{"formula": "TiNbAlC", "sg": "P-3m1", "case": "P-3m1 order with 17% unlike pairs", "xc": "DFT-r2SCAN", "volume [Å³ per atom]": 14.2}
{"formula": "Ti2TaSi3C6", "sg": "P3m1", "xc": "PET-OMat-S (machine-learned potential)", "shear modulus (Hill average) [GPa]": 76.02, "Young's modulus (Hill average) [GPa]": 199.7, "elastic constant C11 [GPa]": 320.0, "elastic constant C12 [GPa]": 103.7, "elastic constant C13 [GPa]": 104.9, "elastic constant C33 [GPa]": 338.6}
{"formula": "NaNi2Ga", "sg": "P63/mmc", "xc": "DFT-PBEsol", "elastic constant C33 [GPa]": 47.02, "elastic constant C44 [GPa]": 7.15, "Poisson's ratio (Hill average)": 0.269}
{"formula": "cesium lead bromide", "sg": "R-3c", "xc": "evGW0@r2SCAN", "calculated band gap [eV]": 3.46}